Compound	System	Theory	Remark	log10 of the uptake rate ratio, TiN(100) versus SiO2, 250 °C	log10 of the uptake rate ratio, TiN(100) versus SiO2, 400 °C	log10 of the uptake rate ratio, TiN(100) versus SiO2, 550 °C
bare TiN(100) surface versus an amorphous SiO2 surface with 4.1 OH per nm²	initial uptake of MoOF4 with no inhibitor, precursor partial pressure 10 Pa	transition-state theory on rev-vdW-DF2//r2SCAN+rVV10 (no better than guessing on published processes)	this method missed its lab check on sticking probabilities; first steps on ideal surfaces, not a film's selectivity; one patch of a glass that a learned potential made; the slab has a lower form; this approach missed its lab check on selectivity; uptake on TiN(100) may be too high	0.7	1.5	2.1